reaction of H2O2 with Sn(OH)F2–OSn(OH)3 (model compound for SnO2) in water that cleaves the Sn–O linkage but not the reagent's O–O bond, pathway with the entering group first bound to the metal, at 1 M etchant with 3 more explicit waters by PBE0-D3(BJ)/SMD//B3LYP-D4 (remark: this method missed its lab check; the change with temperature is unreliable; rough, as its top isn't a saddle; the metal has fewer neighbors than in many solids, so may react far more easily than its film; the metal may hold too few waters; ωB97M-V's barriers on metals are below measured ones; forms with a further bridge, which can be much lower, were left out) -> log10(k_Eyring/s⁻¹) per bond at 80 °C with 1 mol/L etchant 4.6
Ge-Ge bond cleavage by HF in the germanium cluster model Ge(GeH3)(OH)2-GeH3 in water, 2 extra explicit H2O, [etchant] = 1 M, direct route, no adduct by r²SCAN-D4/SMD//B3LYP-D4 (remark: this method missed its lab check; the change with temperature is unreliable; ωB97M-V's barriers for Ge and SiGe are far above those from measured etch rates) -> log10(k_Eyring/s⁻¹) per bond at 80 °C with 1 mol/L etchant -7.4
hydrolytic Si–N scission by the acid H3O⁺(aq) in a Si(NHSiH3)2F-NHSiH3 cluster representing silicon nitride, plus 3 explicit H2O, etchant conc. 1 M, proceeding associatively by ωB97M-V/C-PCM//B3LYP-D4 (remark: this method missed its lab check; the change with temperature is unreliable; ωB97M-V's Si-N barriers are far below those from measured etch rates) -> log10(k_Eyring/s⁻¹) per bond at 80 °C with 1 mol/L etchant 4.9, log10(k_Eyring/s⁻¹) per bond at 160 °C with 1 mol/L etchant 4.7
the aqueous cleavage of the Si-F bond of Si(SiH3)3-F (a cluster model of silicon after a halogen's etch) by acid hydrolysis with H3O⁺, 2 further explicit waters, etchant at 1 mol/L, direct path with no adduct by r²SCAN-D4/SMD//B3LYP-D4 (remark: this method missed its lab check; the change with temperature is unreliable; probably too high, as the hydronium must stay beside the bond) -> log10(k_Eyring/s⁻¹) per bond at 80 °C with 1 mol/L etchant -0.6, log10(k_Eyring/s⁻¹) per bond at 160 °C with 1 mol/L etchant 0.3
the aqueous cleavage of the Si-O bond of Si(OH)2-O in the ring Si(OH)2O(SiH2O)3 (a cluster model of SiO2) by HF with HCl, 3 further explicit waters, etchant at 1 mol/L, its parts already together, associative path by ωB97M-V/C-PCM//B3LYP-D4 (remark: this method missed its lab check; the change with temperature is unreliable) -> base-10 logarithm of the per-bond Eyring rate in s⁻¹ at 80 °C and a pre-associated etchant concentration of 1 mol L⁻¹ 2.6
cleavage of the Ta–O bond by aqueous HF2⁻ in the TaO(OH)2-OTaO(OH)2 cluster model of Ta2O5, 1 further explicit water, [etchant] = 1 M, path with the metal binding the incoming group first by ωB97M-V/C-PCM//B3LYP-D4 (remark: this method missed its lab check; the change with temperature is unreliable; the metal has fewer neighbors than in many solids, so may react far more easily than its film; the metal may hold too few waters; with so few waters the barrier may be far off; ωB97M-V's barriers on metals are below measured ones; forms with a further bridge, which can be much lower, were left out) -> log10(k_Eyring/s⁻¹) per bond at 80 °C with 1 mol/L etchant 1.3
water attack on cluster-modeled SiO2 (Si(OH)F2-OSiH3) with Si-O bond rupture in aqueous solution, 1 additional explicit water molecule(s), neat water, associative pathway by r²SCAN-D4/SMD//B3LYP-D4 (remark: this method missed its lab check; the change with temperature is unreliable) -> lg(k/s⁻¹) per bond from Eyring theory in pure H2O at 80 °C 3.1, lg(k/s⁻¹) per bond from Eyring theory in pure H2O at 160 °C 3.5
aqueous GeH2(OH)-SiH3 + HF + H3O⁺ reaction (Ge–Si cleavage, SiGe cluster model), direct reaction with 1 M pre-associated etchant without forming an adduct, 3 extra explicit solvent waters by ωB97M-V/C-PCM//B3LYP-D4 (remark: this method missed its lab check; the change with temperature is unreliable; ωB97M-V's barriers for Ge and SiGe are far above those from measured etch rates) -> base-10 logarithm of the per-bond Eyring rate in s⁻¹ at 80 °C and a pre-associated etchant concentration of 1 mol L⁻¹ -16.8
attack of two HF on the Si–O bond of Si(NH2)(OH)2–OSiH3 (SiON cluster model) in water, reactants plus 3 explicit H2O, preformed etchant complex conc. 1 M, associative mechanism by LC-ωPBE-D3(BJ)/SMD//B3LYP-D4 (remark: this method missed its lab check; the change with temperature is unreliable; probably overstates the barrier, as another protonated group would leave first) -> base-10 logarithm of the per-bond Eyring rate in s⁻¹ at 80 °C and a pre-associated etchant concentration of 1 mol L⁻¹ 6.6
In-As cleavage by aqueous acetic acid in an In(OH)2(H2O)-AsH2 cluster representing InAs, pathway with the entering group first bound to the metal, at 1 M etchant with 3 more explicit waters by r²SCAN-D4/SMD//B3LYP-D4 (remark: this method missed its lab check; the metal has fewer neighbors than in many solids, so may react far more easily than its film; the metal may hold too few waters; ωB97M-V's barriers on metals are below measured ones) -> log10(k_Eyring/s⁻¹) per bond at 25 °C with 1 mol/L etchant -3.5
hydrolytic Si–N scission by the acid H3O⁺(aq) in a SiF3-N(SiH3)2 cluster representing silicon nitride, plus 4 explicit H2O, etchant conc. 1 M, proceeding associatively by PBE0-D3(BJ)/SMD//B3LYP-D4 (remark: this method missed its lab check; the change with temperature is unreliable; probably too high, as the hydronium must stay beside the bond; ωB97M-V's Si-N barriers are far below those from measured etch rates) -> log10(k_Eyring/s⁻¹) per bond at 80 °C with 1 mol/L etchant 3.9, log10(k_Eyring/s⁻¹) per bond at 160 °C with 1 mol/L etchant 3.7
the aqueous cleavage of the Si-P bond of SiF3-PH2 (a cluster model of phosphorus-doped silicon) by HF2⁻, 3 further explicit waters, etchant at 1 mol/L, associative path by PBE0-D3(BJ)/SMD//B3LYP-D4 (remark: this method missed its lab check; the change with temperature is unreliable; rough, as its top isn't a saddle) -> log10(k_Eyring/s⁻¹) per bond at 80 °C with 1 mol/L etchant 6.5
aqueous-phase, H3PO4-facilitated hydrolysis of the B-N linkage in the B(NH2)(OH)-NHB(NH2)2 cluster model of boron nitride, plus 3 explicit H2O, etchant conc. 1 M, proceeding associatively by PBE0-D3(BJ)/SMD//B3LYP-D4 (remark: this method missed its lab check; the change with temperature is unreliable; probably overstates the barrier, as another protonated group would leave first) -> log10(k_Eyring/s⁻¹) per bond at 80 °C with 1 mol/L etchant 7.0, log10(k_Eyring/s⁻¹) per bond at 160 °C with 1 mol/L etchant 5.9
the aqueous cleavage of the Si-Si bond of SiF3-SiH2BH3⁻ (a cluster model of boron-doped silicon) by F⁻, 3 further explicit waters, etchant at 1 mol/L, associative path by r²SCAN-D4/SMD//B3LYP-D4 (remark: this method missed its lab check; the change with temperature is unreliable; continuum solvation is poor at so high a charge; a lower path may exist) -> log10(k_Eyring/s⁻¹) per bond at 80 °C with 1 mol/L etchant -4.9
aqueous-phase oxidation of SiF-Si at its Si-Si bond (corner site, H-passivated Si10 cluster, (111) model) by H2O2 with HCl, extra explicit H2O: 3, etchant: 1 M and preassociated, oxidation: multistep by ωB97M-V/C-PCM//B3LYP-D4 (remark: this method missed its lab check; the change with temperature is unreliable) -> base-10 logarithm of the per-bond Eyring rate in s⁻¹ at 80 °C and a pre-associated etchant concentration of 1 mol L⁻¹ -5.3
cleavage of the Al–Sb bond by aqueous OH⁻ in the AlCl2(H2O)-SbH2 cluster model of AlSb, with 3 extra water molecules treated explicitly, 1 mol L⁻¹ etchant, via hydrolysis by PBE0-D3(BJ)/SMD//B3LYP-D4 (remark: this method missed its lab check; the change with temperature is unreliable; the metal has fewer neighbors than in many solids, so may react far more easily than its film; the metal may hold too few waters; ωB97M-V's barriers on metals are below measured ones) -> log10(k_Eyring/s⁻¹) per bond at 80 °C with 1 mol/L etchant 8.7
breaking of the Si–O bond of Si(CH3)2–O by the OH⁻ ion in aqueous solution, in the Si(CH3)2O(SiH2O) ring representing a low-k organosilicate, 3 extra explicit H2O, [etchant] = 1 M, direct route, no adduct by PBE0-D3(BJ)/SMD//B3LYP-D4 (remark: this method missed its lab check; the change with temperature is unreliable) -> log10(k_Eyring/s⁻¹) per bond at 80 °C with 1 mol/L etchant 5.5
the aqueous cleavage of the Si-H bond of Si(OSiH3)(SiH3)2-H (a cluster model of silicon's native oxide) by HF2⁻ with NH4⁺, 3 further explicit waters, etchant at 1 mol/L, its parts already together, associative path by LC-ωPBE-D3(BJ)/SMD//B3LYP-D4 (remark: this method missed its lab check; the change with temperature is unreliable) -> base-10 logarithm of the per-bond Eyring rate in s⁻¹ at 80 °C and a pre-associated etchant concentration of 1 mol L⁻¹ 1.3
Ge-Ge bond cleavage by HF in the germanium cluster model Ge(OH)F2-GeH3 in water, plus 3 explicit H2O, etchant conc. 1 M, proceeding associatively by ωB97M-V/C-PCM//B3LYP-D4 (remark: this method missed its lab check; the change with temperature is unreliable; ωB97M-V's barriers for Ge and SiGe are far above those from measured etch rates) -> log10(k_Eyring/s⁻¹) per bond at 80 °C with 1 mol/L etchant -18.4
reaction of HF with WO2(OH)–OWO2OH (model compound for WO3) that cleaves the W–O linkage in aqueous solution, pathway with the entering group first bound to the metal, at 1 M etchant with 6 more explicit waters by PBE0-D3(BJ)/SMD//B3LYP-D4 (remark: this method missed its lab check; the change with temperature is unreliable; the metal has fewer neighbors than in many solids, so may react far more easily than its film; the metal may hold too few waters; ωB97M-V's barriers on metals are below measured ones; forms with a further bridge, which can be much lower, were left out) -> log10(k_Eyring/s⁻¹) per bond at 80 °C with 1 mol/L etchant 4.9
reaction of F⁻(aq) with the low-k SiOCH model cluster SiF3-CH3 that breaks the Si–C bond, plus 6 explicit H2O, etchant conc. 1 M, proceeding associatively by ωB97M-V/C-PCM//B3LYP-D4 (remark: this method missed its lab check; the change with temperature is unreliable) -> log10(k_Eyring/s⁻¹) per bond at 80 °C with 1 mol/L etchant -5.7
cleavage of the Si–O bond by aqueous OH⁻ in the SiF3-OSiH3 cluster model of SiO2, plus 2 explicit H2O, etchant conc. 1 M, proceeding associatively by LC-ωPBE-D3(BJ)/SMD//B3LYP-D4 (remark: this method missed its lab check; the change with temperature is unreliable) -> log10(k_Eyring/s⁻¹) per bond at 80 °C with 1 mol/L etchant 2.6
cleavage of the Si–N bond by aqueous H2F3⁻ in the Si(CH3)(OH)2-NHSiH3 cluster model of SiCN, plus 3 explicit H2O, etchant conc. 1 M, proceeding associatively by LC-ωPBE-D3(BJ)/SMD//B3LYP-D4 (remark: this method missed its lab check; the change with temperature is unreliable; ωB97M-V's Si-N barriers are far below those from measured etch rates) -> log10(k_Eyring/s⁻¹) per bond at 80 °C with 1 mol/L etchant 2.5
reaction in which HF2⁻, accompanied by NH4⁺, splits the Si–N bond of the silicon nitride model fragment Si(NH2)3-N(SiH3)2 in an aqueous medium, reactants plus 3 explicit H2O, preformed etchant complex conc. 1 M, associative mechanism by r²SCAN-D4/SMD//B3LYP-D4 (remark: this method missed its lab check; the change with temperature is unreliable; probably overstates the barrier, as another protonated group would leave first; a lower path may exist; ωB97M-V's Si-N barriers are far below those from measured etch rates) -> base-10 logarithm of the per-bond Eyring rate in s⁻¹ at 80 °C and a pre-associated etchant concentration of 1 mol L⁻¹ -1.3
the aqueous cleavage of the Si-O bond of Si(OH)3-OC(O)CH3 (a cluster model of deposited SiO2) by HF2⁻, 3 further explicit waters, etchant at 1 mol/L, associative path by LC-ωPBE-D3(BJ)/SMD//B3LYP-D4 (remark: this method missed its lab check; the change with temperature is unreliable) -> log10(k_Eyring/s⁻¹) per bond at 80 °C with 1 mol/L etchant 6.0
wet-etch step in which aqueous HF2⁻ and NH4⁺ together break the Si-O bond of the SiO2 model Si(OSiH3)(OH)F-OSiH3, reactants plus 3 explicit H2O, preformed etchant complex conc. 1 M, associative mechanism by r²SCAN-D4/SMD//B3LYP-D4 (remark: this method missed its lab check; the change with temperature is unreliable) -> base-10 logarithm of the per-bond Eyring rate in s⁻¹ at 80 °C and a pre-associated etchant concentration of 1 mol L⁻¹ 6.0
the aqueous oxidation of the Si-H bond of SiH(OH)2-H by HO2⁻, 3 further explicit waters, etchant at 1 mol/L, multistep oxidation by ωB97M-V/C-PCM//B3LYP-D4 (remark: this method missed its lab check; the change with temperature is unreliable; probably too high, as this functional overestimates saddles with a long O-O bond) -> log10(k_Eyring/s⁻¹) per bond at 80 °C with 1 mol/L etchant 3.4
rupture of the Sn–N linkage of Sn(OH)3-NHSn(OH)3, a molecular model of the oxidised tin nitride surface, by the F⁻ anion in aqueous medium, pathway with the entering group first bound to the metal, at 1 M etchant with 3 more explicit waters by ωB97M-V/C-PCM//B3LYP-D4 (remark: this method missed its lab check; the metal has fewer neighbors than in many solids, so may react far more easily than its film; the metal may hold too few waters; ωB97M-V's barriers on metals are below measured ones; forms with a further bridge, which can be much lower, were left out) -> log10(k_Eyring/s⁻¹) per bond at 25 °C with 1 mol/L etchant 1.9
Si–O bond cleavage in SiF3-OAl(OH)2(H2O) (aluminum silicate cluster model) by HF in aqueous solution, plus 3 explicit H2O, etchant conc. 1 M, proceeding associatively by r²SCAN-D4/SMD//B3LYP-D4 (remark: this method missed its lab check; the change with temperature is unreliable; the metal has fewer neighbors than in many solids, so may react far more easily than its film; the metal may hold too few waters; forms with a further bridge, which can be much lower, were left out) -> log10(k_Eyring/s⁻¹) per bond at 80 °C with 1 mol/L etchant 7.2
water-induced splitting of the Si–N linkage of SiF3-N(SiH3)2 (a molecular model of silicon nitride) in aqueous media, no additional explicit waters, 1 M etchant, associative pathway by PBE0-D3(BJ)/SMD//B3LYP-D4 (remark: this method missed its lab check; the change with temperature is unreliable; ωB97M-V's Si-N barriers are far below those from measured etch rates) -> lg(k/s⁻¹) per bond from Eyring theory in pure H2O at 80 °C -4.1, lg(k/s⁻¹) per bond from Eyring theory in pure H2O at 160 °C -1.9
cleavage of the Al–As bond by aqueous OH⁻ in the AlCl2(H2O)-AsH2 cluster model of AlAs, with 3 extra water molecules treated explicitly, 1 mol L⁻¹ etchant, via hydrolysis by ωB97M-V/C-PCM//B3LYP-D4 (remark: this method missed its lab check; the change with temperature is unreliable; the metal has fewer neighbors than in many solids, so may react far more easily than its film; the metal may hold too few waters; ωB97M-V's barriers on metals are below measured ones) -> log10(k_Eyring/s⁻¹) per bond at 80 °C with 1 mol/L etchant 8.5
attack by two HF(aq) on the SiN_x model cluster Si(NH2)(OH)2-N(SiH3)2 with rupture of the Si–N bond, reactants plus 3 explicit H2O, preformed etchant complex conc. 1 M, associative mechanism by r²SCAN-D4/SMD//B3LYP-D4 (remark: this method missed its lab check; the change with temperature is unreliable; probably overstates the barrier, as another protonated group would leave first; ωB97M-V's Si-N barriers are far below those from measured etch rates) -> base-10 logarithm of the per-bond Eyring rate in s⁻¹ at 80 °C and a pre-associated etchant concentration of 1 mol L⁻¹ 8.3